Computed values

Formula & Symmetry & Method & Result \\
\hline
monoclinic ZnV$_{3}$O(PO$_{4}$)$_{3}$ & P2$_{1}$/m & r2SCAN+U & number of 2p electrons per oxygen atom in filled states 5.0; occupied O 2p band center relative to the valence band maximum -5.08 eV \\
tetragonal Mg$_{2}$SnSiN$_{4}$ & I$\bar{4}$2m & r2SCAN meta-GGA & average QTAIM atomic volume of Mg 5.1 Å3; average QTAIM atomic volume of Sn 14.2 Å3; average QTAIM atomic volume of Si 3.4 Å3; average QTAIM atomic volume of N 17.1 Å3 \\
Ac3Pa2N5S2 & I4/mmm & r2SCAN shifted to the HSE06 gap & refractive index extrapolated to infinite wavelength 2.60; electronic dielectric constant 6.77; real refractive index (589 nm) 2.75; birefringence in the long-wavelength limit 0.050; 589 nm birefringence 0.061; optical absorption edge at 1 μm⁻¹ (direct transitions only) 3.17 eV \\
hexagonal Nb$_{2}$VCo$_{3}$ & P6$_{3}$/mmc & r2SCAN meta-GGA & electronic density of states at the Fermi level N(E$_{F}$) 0.94 per eV per atom \\